Computed values

* gaseous Si(CH2SiMe3)F3, name: trifluoro(trimethylsilylmethyl)silane: G0W0@ωB97X-D3(BJ)//ωB97X-D3(BJ) (remark: not checked against measurements) binding energy of occupied level 17 (counted from the highest, with levels of like energy grouped) 22.4 eV, binding energy of occupied level 18 (counted from the highest, with levels of like energy grouped) 23.6 eV, binding energy of occupied level 19 (counted from the highest, with levels of like energy grouped) 37.4 eV, binding energy of occupied level 20 (counted from the highest, with levels of like energy grouped) 38.2 eV